Simulation summary

Formula	Space group	System	Functional	Wavenumber of the most intense Raman band in the 150–450 cm⁻¹ region [cm-1]	Scattering efficiency S of the strongest band at Raman shifts from 150 to 450 cm⁻¹ [10⁻⁹ per cm and steradian]	Total Raman dS/dΩ (non-LO modes, 150–450 cm⁻¹) [10⁻⁹ per cm and steradian]	Contribution of the strongest Raman mode between 150 and 450 cm⁻¹ to the total peak area above 50 cm⁻¹ (without longitudinal optical modes) [%]	Maximum zone-center phonon frequency (no LO–TO splitting) [cm-1]
GeI2	Pnma	window: 150 450	r²SCAN+D4	172	1440.6	1828.2	14	193